DFT results

half-Heusler IrTiSb [F-43m], at 2 GPa / SevenNet-0 (machine-learned potential) (remark: without LO-TO splitting) / ω_max(Γ) 187 cm⁻¹
orthorhombic Ca-Ni-Pt-Al compound CaNiPt₂Al₂ [Cmmm] / HSE06 hybrid DFT / longitudinal acoustic velocity (polycrystalline average) 5.153 km/s / polycrystalline shear wave velocity 2.974 km/s / Debye temperature from elastic constants 385.1 K
BaLaNaS3 [Cmcm] / EV93 / electron effective mass 0.76 m₀
triclinic Ag₃CuSi₂Se₆ [P1], at 0.5 GPa / HSE06 hybrid DFT (remark: without LO-TO splitting) / ω_max(Γ) 466 cm⁻¹
tetragonal Mg-Rh-Cu compound Mg₃RhCu₂ [P4/mmm] / PET-OMAD-S (machine-learned potential) / formation energy per atom -0.20 eV/atom
rhombohedral cadmium mercury telluride (Cd₃Hg₂Te₅) [R3m] / DFT (PBEsol) / formation energy per atom -0.29 eV/atom
rhombohedral Zn₃Hg₂S₃Te₂ [R3m] / HSE06 hybrid DFT / V/N 25.8 A^3/atom
ilmenite-type SnCaO₃, -3% uniaxial strain along [11-20] / DFT (PBEsol) / E(ε) − E(0) 5.852 meV atom⁻¹ / stress along the uniaxial loading direction (positive for tension) -4.503 GPa
orthorhombic Sc₃As₂S [Immm] / optB88-vdW (remark: doubtful: it includes the strain energy of another functional's geometry) / formation energy per atom -1.69 eV/atom
orthorhombic Ta₂Hf₂C₃N [Pmmm] / DFT (PBEsol) / Debye temperature from elastic constants 559.7 K
orthorhombic Al₃Ga₂P₄As [Imm2] / r²SCAN+D4 / low-frequency dielectric constant 10.3
orthorhombic HfW₃Se₄Te₄ [Pmm2] / DFT-LDA / N(E) within ~0.4 eV of E_F 0.347 states/eV per atom
cubic gallium niobium oxide (GaNbO₄) [F-43m] / r²SCANh / calculated lowest direct band-gap energy E_dir 6.428 eV
monoclinic palladium platinum boride (Pd₃Pt₅B₄) [Cm] / r2SCAN meta-GGA / V/N 13.0 A^3/atom
LaScCu2Ga2 [P-3m1], at 3 GPa / HSE06 hybrid DFT / V/N 19.0 A^3/atom
trigonal Sr₂SeH₂ [P-3m1] / MACE-MPA-0 (machine-learned potential) (remark: without LO-TO splitting) / ω_max(Γ) 869 cm⁻¹
ScAsSe3 [P21/m] / TASK (remark: doubtful) / electron effective mass 0.37 m₀
orthorhombic indium gallium aluminum arsenide (InGa₂Al₂As₅) [Imm2] / DFT (PBEsol) / electron effective mass 0.05 m₀
hexagonal Na3Sb [P63/mmc] / DFT (PBEsol) / elastic stiffness constant C33 49.93 GPa / elastic stiffness constant C44 8.74 GPa / VRH Poisson's ratio 0.243 / longitudinal acoustic velocity (polycrystalline average) 3.734 km/s / polycrystalline shear wave velocity 2.177 km/s / Debye temperature from elastic constants 234.7 K
monoclinic Mg-Ru-In-Ga compound Mg₂RuInGa₂ [C2/m] / SevenNet-0 (machine-learned potential) (remark: doubtful: the cell and its end members may not have kept one structure) / alloy formation enthalpy from the R-3m parent compounds Mg₂RuGa₃ and Mg₂RuIn₃ 17.36 meV atom⁻¹
trigonal V₂HfSiC₄ [P3m1] / WC / N(E) within ~0.2 eV of E_F 0.461 states/eV per atom
tetragonal Ti-Rh-Pt-Al compound TiRhPtAl [I-4m2] / r²SCAN-L / formation energy per atom -0.98 eV/atom
tetragonal aluminum indium antimonide (AlInSb₂) [P-4m2] / DFT-LDA / alloy formation enthalpy from the F-43m parent compounds InSb and AlSb 7.141 meV atom⁻¹
tetragonal lanthanum gold nitride (La₃AuN₃) [P4/mmm] / DFT (PBEsol) / intrinsic resistivity at 300 K 24.5 uOhm cm